First-principles data

We ran r2SCAN+rVV10 on substitutional P on a Mo site at the tetragonal MoSi₂(110)/bilayer-graphene coincidence interface (solute density one per 0.71 nm², 4:13 coincidence cell, 13.9° rotation, graphene strained by 2.1% and 1.8%) (remark: not checked against measurements; an idealized interface, with no sites tried inside the graphene) and found that its fracture-surface segregation energy of a substitutional solute relative to bulk MoSi₂, solute on the MoSi₂ side (negative if bound) is -4.51 eV.